compound; system; functional; remark; result
α-quartz silica; zirconium on the silicon site adjacent to an oxygen vacancy, charge +1, spin 1/2, about C1 symmetry, nucleus: O with 2 Si at 1.58 to 1.64 Å, 1.58 Å from the atom with the most spin; HSE06 hybrid DFT; this charge is never the stable one; "principal component of A(¹⁷O) with the smallest absolute value -24.8 MHz; intermediate-magnitude principal value of the ¹⁷O hyperfine tensor -25.4 MHz; largest-magnitude principal value of the ¹⁷O hyperfine tensor -60.7 MHz; core spin-polarisation contribution to A_iso(¹⁷O) 9.02 MHz"
aqueous cleavage of the Hf-O bond of HfF3-OSi(OH)3 (a cluster model of a silicate of Hf) by water; extra explicit H2O: 3, medium: pure water, reaction: hydrolysis; PBE0-D3(BJ)/SMD//B3LYP-D4; "this method missed its lab check; no saddle was found, so a constrained structure stands in for it; includes the metal's uptake of water; the metal may hold too few waters; forms with a further bridge, which can be much lower, were left out"; ΔG(separated reactants → TS) at 25 °C for Hf–O rupture -18.3 kJ mol⁻¹
gas-phase dissociative electron attachment e⁻ + HfCl3(NMe2) → HfCl2(NMe2)⁻ + Cl; -; ωB97M-V//ωB97X-D3(BJ); not checked against measurements; thermodynamic threshold (T = 0 K) 4.47 eV
gas-phase reaction Si(vinyl)4 → SiH(vinyl)3 + C2H2; -; ωB97M(2)//PBE0-D3(BJ); not checked against measurements; ΔH‡ (298 K), one step 377.0 kJ mol⁻¹
Ta on W's site beside O on Se's site in free-standing monolayer 2H-WSe2; -; r2SCAN+rVV10; not checked against measurements; binding energy E_b for neutral pair from neutral constituents (positive if bound) 0.27 eV
amorphous InGaZnO4 with a low mass density of 5.24 g cm⁻³; In atom (bonded to 6 O at 2.10 to 2.50 Å), defect-free, melt-quenched sample 2; LAK on r2SCAN geometries; "such values missed their lab check, which had only other elements; a learned potential made the glass"; C_Q (e²qQ/h) of ¹¹⁵In -243 MHz
RhCl(PF3)* dissociation into RhCl* and PF3* on Rh(111); -; optB88-vdW//rev-vdW-DF2; the same calculation in rev-vdW-DF2 missed its lab check; E_TS − E_IS, with the adsorbed reactant as initial state 0.46 eV
sapphire (alumina); lead on the aluminum site, in the q = +1 charge state; r2SCAN meta-GGA; -; "mean Bader charge on 3 O atoms at 2.0 Å from the defect centre -1.45 e; mean Bader charge on 3 O atoms at 2.2 Å from the defect centre -1.54 e; mean Bader charge on 4 Al atoms at 2.9 Å from the defect centre 2.51 e; mean Bader charge on 3 O atoms at 3.2 Å from the defect centre -1.67 e; mean Bader charge on 2 Al atoms at 3.2 Å from the defect centre 2.51 e"
4H-silicon carbide; boron on the silicon site, 4H polytype, charge 0, spin 1/2, on the hexagonal site of Si, about Cs symmetry, nucleus: Si with 4 C at 1.86 to 1.89 Å, 1.86 Å from the atom with the most spin; DD-PBE0 on HSE06 geometries; the isotropic part lacks core polarization; "Si-29 contact hyperfine constant 23.0 MHz; ²⁹Si dipolar hyperfine coupling T (A∥ = a_iso + 2T) 0.45 MHz"
clean c-TaN(100) substrate, distorted, after CF3COOH adsorption; molecular adsorption, coverage 0.65 nm⁻²; r2SCAN+rVV10; "the thin slab distorts; the surface is metastable, as it has a lower form"; "d_min(O_ads-Ta_surf) 2.03 Å; d_min(C_ads-Ta_surf) 2.27 Å; largest C-O bond length change upon adsorption 0.201 Å; largest Δd(C-C) on adsorption -0.028 Å; largest C-F bond length change upon adsorption 0.019 Å"
the aqueous conversion of [In(CH4N2S)(H2O)5]³⁺ (octahedral, singlet, ligand bound by 1 S) to [In(CH4N2S)(H2O)6]³⁺ (pentagonal bipyramidal, singlet, ligand bound by 1 S); "balanced by liquid water; ligand, in any protonation state: thiourea"; PBE0-D3(BJ)/SMD//B3LYP-D4 with no outer waters; not checked against measurements; standard-state Gibbs free energy change (25 °C) 23.4 kJ mol⁻¹
wurtzite GaN with Sc on 16.7% of the cation sites; (0001) film at +3% biaxial strain, one quasi-random Ga40Sc8N48 cell, uniform polarization reversal through the layered hexagonal structure; r2SCAN meta-GGA; -; half of the polarisation reversal 2P_s along the c-axis 113.3 μC cm⁻²